Simulation summary

GGA-PBEsol predicts that the band of the O-H stretch of OH bonded to Si (one mode per cell) at the reacting site after the step O-H* + O-HfI3* → (O)2HfI2* + HI (earlier: HfI4 binds at O-H and loses I as HI) on a-SiO2 terminated by OH at an areal density of 4.1 nm⁻² (1.5 nm² surface cell) (remark: such values missed their lab check in r2SCAN+rVV10; one small patch, and a learned potential made the glass; the product may have lower forms) has a harmonic wavenumber of 3684 cm-1.